Computed values

Within r²SCAN molecular dynamics, a recoiling As atom in AlAs [F-43m] (bonded to 4 Al, 144-atom cell at 0 K, kicked along [0.17 -1 0.01], 48° from pointing at a bonded neighbour, on a line that passes 1.6 Å from the Al atom 4.4 Å ahead) (remark: not checked against measurements) is found to have a threshold displacement energy (for any lasting damage) of 16.4 eV and a threshold displacement energy (for a Frenkel pair, not necessarily of the struck atom) of 16.4 eV. Within r²SCAN molecular dynamics, a primary P recoil in GaP (gallium phosphide) [F-43m, #216] ([0.32 -0.48 1] recoil in a 144-atom cell at 0 K, 4-fold Ga coordination, launched 26° from the vector to a bonded neighbour, initial line of flight passing 1.0 Å from the Ga atom 2.1 Å ahead) (remark: not checked against measurements; may be off, as a trajectory didn't conserve energy well) is found to have a threshold displacement energy (for any lasting damage) of 37.4 eV and a threshold displacement energy (for a Frenkel pair, not necessarily of the struck atom) of 41.0 eV. Within r²SCAN molecular dynamics, a recoiling N atom in Si2N2O (sinoite structure, axes c < b < a, bonded to 3 Si, 200-atom cell at 0 K, kicked along [-0.17 1 -0.64], 54° from pointing at a bonded neighbour, on a line that passes 1.4 Å from the Si atom 1.0 Å ahead) (remark: this method missed its lab check in oxides) is found to have a threshold displacement energy (for any lasting damage) of 16.4 eV.